Within HSE06 ΔSCF on r2SCAN+rVV10 geometries, a Si atom (in C3H9OSi; bonded to O and 3 C) of reacted SiMe3(OMe) (split into C3H9OSi (on Si) and CH3 (on Si)) on unpassivated silicon (100) in the p(2×2) tilted-dimer structure (adsorbate coverage of 0.85 per nm²) (remark: its lab check passed, but had no case like this; other products may be lower) is found to have a core-level Si 2p3/2 binding energy (from the vacuum level of the adsorbate-free surface, calibrated to one measured line) of 105.96 eV and a core-level Si 2p3/2 binding-energy shift (relative to the substrate's own line) of 1.67 eV.